Simulation summary

Q: What does GGA-PBEsol give for Sn3SiS8 (space group P-4, #81) (remark: doubtful)?
A: The hole mass (harmonic mean over directions) is 0.606 m_e.

Task: estimate the r2SCAN meta-GGA result for CsInO2 (space group R3m, #160) (remark: doubtful).
Answer: hole mass (harmonic mean over directions) 1.003 m_e

Task: estimate the r2SCAN meta-GGA result for Sc2Te2Se (space group Cc).
Answer: hole mass (harmonic mean over directions) 0.248 m_e and energy of mixing from Sc2Se3 and Sc2Te3 in the R-3c structure 28.22 meV/atom

Q: What does r2SCAN meta-GGA give for Zr2HgI2Br2 (space group C2/m, #12)?
A: The hole mass (harmonic mean over directions) is 1.210 m_e.

Task: estimate the r2SCAN meta-GGA result for RbNaTeCl6 (space group P312, #149) (remark: doubtful: two programs disagree under PBEsol).
Answer: hole mass (harmonic mean over directions) 5.339 m_e

Q: What does optB88-vdW give for BaSr2CaSeS3 (space group Pm)?
A: The hole mass (harmonic mean over directions) is 0.496 m_e and the energy of mixing from BaSr2CaSe4 and BaSr2CaS4 in the P2/m structure is 11.28 meV/atom.

Q: What does GGA-PBEsol give for KLiMgSe2 (space group I-4m2, #119)?
A: The hole mass (harmonic mean over directions) is 0.901 m_e, the shear modulus (Hill average) is 11.41 GPa, the Young's modulus (Hill average) is 29.56 GPa, the elastic constant C11 is 59.14 GPa and the elastic constant C12 is 8.33 GPa.

Q: What does TM give for Y4Te3Se3S (space group C2) (remark: doubtful)?
A: The hole mass (harmonic mean over directions) is 0.653 m_e.